At the BEEF-vdW on rev-vdW-DF2 geometries level, an ordered monolayer of the thiol C18H38S (R-SH → RS* + ½ H2, R = octadecyl) on adsorbate-free Cu(111) surface (5.21 × 10¹⁴ molecules/cm², 2 per cell) (remark: this kind of calculation missed its lab check; without the metal adatoms that real thiolates bind; such changes were mostly too negative) shows a change in work function on coating of -1.28 eV.